Simulation summary

Crystal & Symmetry & Case & Functional & Remark & Result \\
\hline
trigonal ordered Ga0.5Al0.5P & P3m1, trigonal & +3% [11-20] uniaxial strain & PBEsol on HSE06 bands with spin–orbit coupling & doubtful & 300 K mobility of holes in the loading direction 148.8 cm²/(V s) \\
tetragonal In1 Mg1 Pt2 & P4/mmm, tetragonal & - & HSE06 & - & DOS near EF (about ±0.2 eV) 0.202 states/eV per atom; mean carrier speed at the Fermi energy 11.84 10⁵ m/s; isotropic shear modulus μ (Hill approximation) 65.40 GPa; modulus of elasticity (Hill average) 171.7 GPa; C11 213.9 GPa; C12 113.2 GPa \\